compound & case & method & remark & result \\
\hline
aqueous cleavage of the Si-Si bond of Si(OH)-Si at a corner of a ten-atom cage cut from silicon and capped with H, as on a (111) face (a cluster model of silicon) by F⁻ & 1 M etchant, 3 more waters treated explicitly, associative channel & ωB97M-V/C-PCM//B3LYP-D4 & this method missed its lab check; the change with temperature is unreliable & decadic logarithm of the Eyring–Polanyi rate per bond in s⁻¹ at 80 °C with etchant at 1 mol dm⁻³ 2.7 \\
the aqueous cleavage of the Sn-O bond of Sn(OH)3-OZn(OH)(H2O)2 (a cluster model of an oxide of In, Ga, Zn or Sn, such as IGZO or ITO) by HF2⁻ & 3 further explicit waters, etchant at 1 mol/L, a path on which the metal first binds the new group & PBE0-D3(BJ)/SMD//B3LYP-D4 & this method missed its lab check; the change with temperature is unreliable; the metal has fewer neighbors than in many solids, so may react far more easily than its film; the metal may hold too few waters; ωB97M-V's barriers on metals are below measured ones; forms with a further bridge, which can be much lower, were left out & decadic logarithm of the Eyring–Polanyi rate per bond in s⁻¹ at 80 °C with etchant at 1 mol dm⁻³ 3.9 \\
the aqueous cleavage of the Si-Si bond of Si(SiH3)(OH)2-SiH3 (a cluster model of silicon) by two HF & 3 further explicit waters, etchant at 1 mol/L, its parts already together, associative path & PBE0-D3(BJ)/SMD//B3LYP-D4 & this method missed its lab check; the change with temperature is unreliable & log10 of the per-bond transition state theory rate in s⁻¹ at 80 °C with 1 M preformed etchant complex -0.1 \\
the aqueous cleavage of the Si-N bond of SiH3-NHSiH3 (a cluster model of hydrogen-rich nitride or polysilazane) by acid hydrolysis with H3O⁺ & 3 further explicit waters, etchant at 1 mol/L, associative path & PBE0-D3(BJ)/SMD//B3LYP-D4 & this method missed its lab check; the change with temperature is unreliable; rough, as its top isn't a saddle; ωB97M-V's Si-N barriers are far below those from measured etch rates & decadic logarithm of the Eyring–Polanyi rate per bond in s⁻¹ at 80 °C with etchant at 1 mol dm⁻³ 6.0; decadic logarithm of the Eyring–Polanyi rate per bond in s⁻¹ at 160 °C with etchant at 1 mol dm⁻³ 5.9 \\
H2PO4⁻-mediated hydrolysis of the Si–O linkage in the SiO2 model compound Si(OH)2F-OSiH3 under aqueous conditions & 1 M etchant, 3 more waters treated explicitly, associative channel & PBE0-D3(BJ)/SMD//B3LYP-D4 & this method missed its lab check; the change with temperature is unreliable & decadic logarithm of the Eyring–Polanyi rate per bond in s⁻¹ at 80 °C with etchant at 1 mol dm⁻³ 4.2; decadic logarithm of the Eyring–Polanyi rate per bond in s⁻¹ at 160 °C with etchant at 1 mol dm⁻³ 3.9 \\
reaction of the SiO2 model cluster Si(OSiH3)2(OH)-OSiH3 with HF2⁻ and NH4⁺ in water that breaks the Si–O bond & associative route in 1 M pre-associated etchant with 3 extra explicit solvent waters & PBE0-D3(BJ)/SMD//B3LYP-D4 & this method missed its lab check; the change with temperature is unreliable & log10 of the per-bond transition state theory rate in s⁻¹ at 80 °C with 1 M preformed etchant complex 2.0 \\
the aqueous cleavage of the Si-O bond of Si(CH3)2F-OSiH3 (a cluster model of a low-k organosilicate) by H3PO4 & 3 further explicit waters, etchant at 1 mol/L, associative path & r²SCAN-D4/SMD//B3LYP-D4 & this method missed its lab check; the change with temperature is unreliable & decadic logarithm of the Eyring–Polanyi rate per bond in s⁻¹ at 80 °C with etchant at 1 mol dm⁻³ -0.5; decadic logarithm of the Eyring–Polanyi rate per bond in s⁻¹ at 160 °C with etchant at 1 mol dm⁻³ -0.1 \\
the aqueous cleavage of the In-N bond of In(OH)2(H2O)-NHIn(OH)2(H2O) (a cluster model of InN) by F⁻ & 3 further explicit waters, etchant at 1 mol/L, a path on which the metal first binds the new group & ωB97M-V/C-PCM//B3LYP-D4 & this method missed its lab check; the change with temperature is unreliable; the metal has fewer neighbors than in many solids, so may react far more easily than its film; the metal may hold too few waters; ωB97M-V's barriers on metals are below measured ones; forms with a further bridge, which can be much lower, were left out & decadic logarithm of the Eyring–Polanyi rate per bond in s⁻¹ at 80 °C with etchant at 1 mol dm⁻³ 2.9 \\
the aqueous cleavage of the B-O bond of BF2-OSi(OH)3 (a cluster model of borosilicate glass) by acid hydrolysis with H3O⁺ & 3 further explicit waters, etchant at 1 mol/L, associative path & ωB97M-V/C-PCM//B3LYP-D4 & this method missed its lab check; the change with temperature is unreliable; rough, as its top isn't a saddle; a lower path may exist; probably too high, as the hydronium must stay beside the bond & decadic logarithm of the Eyring–Polanyi rate per bond in s⁻¹ at 80 °C with etchant at 1 mol dm⁻³ 2.4; decadic logarithm of the Eyring–Polanyi rate per bond in s⁻¹ at 160 °C with etchant at 1 mol dm⁻³ 2.6 \\
hydrolytic cleavage of the silicon–oxygen bond of the SiO2 model compound Si(OH)2F-OSiH3 by H3O⁺ in aqueous acid & 1 M etchant, 4 more waters treated explicitly, associative channel & r²SCAN-D4/SMD//B3LYP-D4 & this method missed its lab check; the change with temperature is unreliable; probably too high, as the hydronium must stay beside the bond & decadic logarithm of the Eyring–Polanyi rate per bond in s⁻¹ at 80 °C with etchant at 1 mol dm⁻³ 1.8; decadic logarithm of the Eyring–Polanyi rate per bond in s⁻¹ at 160 °C with etchant at 1 mol dm⁻³ 1.8 \\
two-HF pathway for Al–N cleavage in the Al(OH)2(H2O)-NHAl(OH)2(H2O) model of AlN in aqueous solution & pathway with the new ligand coordinating to the metal first, 3 additional explicit waters, preformed etchant complex at 1 mol/L & r²SCAN-D4/SMD//B3LYP-D4 & this method missed its lab check; the change with temperature is unreliable; rough, as its top isn't a saddle; the metal has fewer neighbors than in many solids, so may react far more easily than its film; the metal may hold too few waters; ωB97M-V's barriers on metals are below measured ones; forms with a further bridge, which can be much lower, were left out & log10 of the per-bond transition state theory rate in s⁻¹ at 80 °C with 1 M preformed etchant complex 5.0 \\
aqueous-phase Si–C bond cleavage by H2O in Si(OH)3-C(SiH3)3 (SiC or SiCO cluster model) & direct mechanism in pure water, no adduct, 3 extra explicit H2O & PBE0-D3(BJ)/SMD//B3LYP-D4 & this method missed its lab check; the change with temperature is unreliable & log10(k_Eyring/s⁻¹) per bond at 80 °C in pure water -6.0; log10(k_Eyring/s⁻¹) per bond at 160 °C in pure water -4.2 \\
hydrolytic Si–O bond cleavage in the zirconium silicate cluster Si(OH)3-OZr(OH)3 with aqueous H3O⁺ as the acid & 1 M etchant, 3 more waters treated explicitly, associative channel & r²SCAN-D4/SMD//B3LYP-D4 & this method missed its lab check; the change with temperature is unreliable; the metal has fewer neighbors than in many solids, so may react far more easily than its film; the metal may hold too few waters; forms with a further bridge, which can be much lower, were left out & decadic logarithm of the Eyring–Polanyi rate per bond in s⁻¹ at 80 °C with etchant at 1 mol dm⁻³ 1.7; decadic logarithm of the Eyring–Polanyi rate per bond in s⁻¹ at 160 °C with etchant at 1 mol dm⁻³ 3.6 \\
HF-mediated Si–N bond breaking with H3O⁺ participation in the SiF3-NHSi(OH)3 cluster model of SiN_x in aqueous media & associative route in 1 M pre-associated etchant with 3 extra explicit solvent waters & LC-ωPBE-D3(BJ)/SMD//B3LYP-D4 & this method missed its lab check; the change with temperature is unreliable; ωB97M-V's Si-N barriers are far below those from measured etch rates & log10 of the per-bond transition state theory rate in s⁻¹ at 80 °C with 1 M preformed etchant complex 4.9 \\
the aqueous oxidation of the Si-Si bond of SiH-Si at a corner of a ten-atom cage cut from silicon and capped with H, as on a (111) face (a cluster model of silicon) by HO2⁻ & 3 further explicit waters, etchant at 1 mol/L, multistep oxidation & PBE0-D3(BJ)/SMD//B3LYP-D4 & this method missed its lab check; the change with temperature is unreliable & decadic logarithm of the Eyring–Polanyi rate per bond in s⁻¹ at 80 °C with etchant at 1 mol dm⁻³ 5.4 \\
reaction in which HF, acting with H3PO4, splits the Si–O bond of Si(OSiH3)2(CH3)–OSiH3 (a cluster model of a low-dielectric-constant organosilicate) in water & associative route in 1 M pre-associated etchant with 3 extra explicit solvent waters & LC-ωPBE-D3(BJ)/SMD//B3LYP-D4 & this method missed its lab check; the change with temperature is unreliable & log10 of the per-bond transition state theory rate in s⁻¹ at 80 °C with 1 M preformed etchant complex 0.0; log10 of the per-bond transition state theory rate in s⁻¹ at 160 °C with 1 M preformed etchant complex 0.4 \\
Si-H oxidation of Si(OH)3-H by CH3COOOH(aq) & 1 M etchant, +3 explicit H2O, multi-step oxidation & r²SCAN-D4/SMD//B3LYP-D4 & this method missed its lab check; the change with temperature is unreliable & decadic logarithm of the Eyring–Polanyi rate per bond in s⁻¹ at 80 °C with etchant at 1 mol dm⁻³ 3.3 \\
the aqueous cleavage of the Si-O bond of Si(OH)3-OZr(OH)3 (a cluster model of a silicate of Zr) by F⁻ & 3 further explicit waters, etchant at 1 mol/L, associative path & LC-ωPBE-D3(BJ)/SMD//B3LYP-D4 & this method missed its lab check; the change with temperature is unreliable; the metal has fewer neighbors than in many solids, so may react far more easily than its film; the metal may hold too few waters; forms with a further bridge, which can be much lower, were left out & decadic logarithm of the Eyring–Polanyi rate per bond in s⁻¹ at 80 °C with etchant at 1 mol dm⁻³ 1.7 \\
aqueous cleavage of the Si-O bond of Si(OH)2-O in the ring Si(OH)2O(Si(OH)2O)3 (a cluster model of SiO2) by HF with H3O⁺ & associative route in 1 M pre-associated etchant with 3 extra explicit solvent waters & LC-ωPBE-D3(BJ)/SMD//B3LYP-D4 & this method missed its lab check; the change with temperature is unreliable & log10 of the per-bond transition state theory rate in s⁻¹ at 80 °C with 1 M preformed etchant complex 3.9 \\
HF2⁻ attack on a Si(NH2)3-CH2SiH3 cluster representing SiCN with Si–C bond rupture in aqueous medium & 1 M etchant, 3 more waters treated explicitly, associative channel & r²SCAN-D4/SMD//B3LYP-D4 & this method missed its lab check; the change with temperature is unreliable; probably overstates the barrier, as another protonated group would leave first & decadic logarithm of the Eyring–Polanyi rate per bond in s⁻¹ at 80 °C with etchant at 1 mol dm⁻³ -4.3 \\
the aqueous cleavage of the Ta-O bond of TaO(OH)2-OTaO(OH)2 (a cluster model of Ta2O5) by F⁻ & 3 further explicit waters, etchant at 1 mol/L, a path on which the metal first binds the new group & PBE0-D3(BJ)/SMD//B3LYP-D4 & this method missed its lab check; the change with temperature is unreliable; the metal has fewer neighbors than in many solids, so may react far more easily than its film; the metal may hold too few waters; ωB97M-V's barriers on metals are below measured ones; forms with a further bridge, which can be much lower, were left out & decadic logarithm of the Eyring–Polanyi rate per bond in s⁻¹ at 80 °C with etchant at 1 mol dm⁻³ 5.3 \\
aqueous cleavage of the B-O bond of [B(OH)3-OSiH3]⁻ (a cluster model of borosilicate glass) by F⁻ & explicit solvation by 3 extra waters, 1 molar etchant, dissociative channel & r²SCAN-D4/SMD//B3LYP-D4 & this method missed its lab check; the change with temperature is unreliable; continuum solvation is poor at so high a charge & decadic logarithm of the Eyring–Polanyi rate per bond in s⁻¹ at 80 °C with etchant at 1 mol dm⁻³ 4.2 \\
the aqueous cleavage of the Si-H bond of SiH2F-H by water & 3 further explicit waters, in pure water, associative path & PBE0-D3(BJ)/SMD//B3LYP-D4 & this method missed its lab check; the change with temperature is unreliable & log10(k_Eyring/s⁻¹) per bond at 80 °C in pure water 2.7; log10(k_Eyring/s⁻¹) per bond at 160 °C in pure water 3.4 \\
aqueous cleavage of the Si-O bond of SiH2(SiH3)-OH (a cluster model of silicon) by F⁻ & 1 M etchant, 3 more waters treated explicitly, associative channel & ωB97M-V/C-PCM//B3LYP-D4 & this method missed its lab check; the change with temperature is unreliable; rough, as its top isn't a saddle & decadic logarithm of the Eyring–Polanyi rate per bond in s⁻¹ at 80 °C with etchant at 1 mol dm⁻³ -1.2 \\
H3PO4-mediated Si–N bond breaking with H3O⁺ participation in the Si(OH)3-NH2 cluster model of SiN_x in aqueous media & associative route in 1 M pre-associated etchant with 3 extra explicit solvent waters & r²SCAN-D4/SMD//B3LYP-D4 & this method missed its lab check; the change with temperature is unreliable; ωB97M-V's Si-N barriers are far below those from measured etch rates & log10 of the per-bond transition state theory rate in s⁻¹ at 80 °C with 1 M preformed etchant complex 9.5; log10 of the per-bond transition state theory rate in s⁻¹ at 160 °C with 1 M preformed etchant complex 10.4 \\
Si-Si bond oxidation by H2O2 in water (silicon cluster model SiH2(OH)-SiF3) & 1 M etchant, +3 explicit H2O, multi-step oxidation & DLPNO-CCSD(T)/CBS//B3LYP-D4 plus ωB97M-V/SMD solvation & this method missed its lab check; the change with temperature is unreliable & decadic logarithm of the Eyring–Polanyi rate per bond in s⁻¹ at 80 °C with etchant at 1 mol dm⁻³ 3.1 \\
neutral aqueous hydrolysis of SiF3–OSi(OSiH3)3 (a cluster mimicking SiO2) at the Si–O bond & +3 explicit H2O, pure H2O, associative & r²SCAN-D4/SMD//B3LYP-D4 & this method missed its lab check; the change with temperature is unreliable & log10(k_Eyring/s⁻¹) per bond at 80 °C in pure water 7.5; log10(k_Eyring/s⁻¹) per bond at 160 °C in pure water 6.7 \\
aqueous cleavage of the Si-O bond of Si(CH3)3-OSi(OH)3 (a cluster model of a silylated oxide or low-k film) by water (helped by acetic acid) & 3 additional explicit water molecules, 1 M etchant, direct pathway without adduct formation & LC-ωPBE-D3(BJ)/SMD//B3LYP-D4 & this method missed its lab check; the change with temperature is unreliable & decadic logarithm of the Eyring–Polanyi rate per bond in s⁻¹ at 80 °C with etchant at 1 mol dm⁻³ -1.9 \\
hydrolytic cleavage of the gallium–phosphorus bond of the GaP model compound Ga(OH)2(H2O)-PH2 by H3O⁺ in aqueous acid & extra explicit H2O: 6, etchant: 1 mol/L, reaction type: hydrolysis & ωB97M-V/C-PCM//B3LYP-D4 & this method missed its lab check; the change with temperature is unreliable; the metal has fewer neighbors than in many solids, so may react far more easily than its film; the metal may hold too few waters; ωB97M-V's barriers on metals are below measured ones & decadic logarithm of the Eyring–Polanyi rate per bond in s⁻¹ at 80 °C with etchant at 1 mol dm⁻³ 1.8; decadic logarithm of the Eyring–Polanyi rate per bond in s⁻¹ at 160 °C with etchant at 1 mol dm⁻³ 3.8 \\
HF-mediated Si–N bond breaking with H3O⁺ participation in the Si(NHSiH3)(NH2)2-NHSiH3 cluster model of SiN_x in aqueous media & associative route in 1 M pre-associated etchant with 3 extra explicit solvent waters & PBE0-D3(BJ)/SMD//B3LYP-D4 & this method missed its lab check; the change with temperature is unreliable; probably overstates the barrier, as another protonated group would leave first; ωB97M-V's Si-N barriers are far below those from measured etch rates & log10 of the per-bond transition state theory rate in s⁻¹ at 80 °C with 1 M preformed etchant complex 5.3 \\
the aqueous cleavage of the Si-N bond of SiF3-NHSiH3 (a cluster model of silicon nitride) by acid hydrolysis with H3O⁺ & 3 further explicit waters, etchant at 1 mol/L, associative path & LC-ωPBE-D3(BJ)/SMD//B3LYP-D4 & this method missed its lab check; the change with temperature is unreliable; probably too high, as the hydronium must stay beside the bond; ωB97M-V's Si-N barriers are far below those from measured etch rates & decadic logarithm of the Eyring–Polanyi rate per bond in s⁻¹ at 80 °C with etchant at 1 mol dm⁻³ 2.9; decadic logarithm of the Eyring–Polanyi rate per bond in s⁻¹ at 160 °C with etchant at 1 mol dm⁻³ 2.9 \\
aqueous cleavage of the Si-N bond of Si(OSi(OH)3)(OH)2-NHSiH3 (a cluster model of nitride with silica on it) by F⁻ & 1 M etchant, 3 more waters treated explicitly, associative channel & LC-ωPBE-D3(BJ)/SMD//B3LYP-D4 & this method missed its lab check; the change with temperature is unreliable; ωB97M-V's Si-N barriers are far below those from measured etch rates & decadic logarithm of the Eyring–Polanyi rate per bond in s⁻¹ at 80 °C with etchant at 1 mol dm⁻³ 1.7 \\